First-principles data

1. Ca12Bi2PSb3O3 in Fmm2, #42: PBEsol mean electron effective mass 0.22 m_e
2. BeNi, (110) film, about 11 Å thick, with Ti for the outermost Be: optB88-vdW density of states within about 0.2 eV of the Fermi level 0.736 states/eV per atom